crystal  space group  case  functional  remark  result
Pb₃HfSn₂S₉  Cmmm, orthorhombic  -  GGA-PBEsol  doubtful  density of electronic states g(E) within roughly 0.4 eV on either side of the Fermi level 0.282 states/eV per atom
Nb₃Se₄  P6₃/m, hexagonal  -  GGA-PBEsol  -  density of electronic states g(E) within roughly 0.4 eV on either side of the Fermi level 0.419 states/eV per atom; G_VRH 50.33 GPa; Hill Young's modulus EH 126.1 GPa; elastic stiffness constant C11 125.5 GPa; elastic stiffness constant C12 40.77 GPa; elastic stiffness constant C13 71.16 GPa
TaWSe₄  C2/m, monoclinic  biaxially strained by +3% in the (100) plane, cell otherwise fixed  optB88-vdW  doubtful  density of electronic states g(E) within roughly 0.4 eV on either side of the Fermi level 0.459 states/eV per atom
HfW3Mo2N6  P-3m1  -  r²SCAN  -  density of electronic states g(E) within roughly 0.4 eV on either side of the Fermi level 0.374 states/eV per atom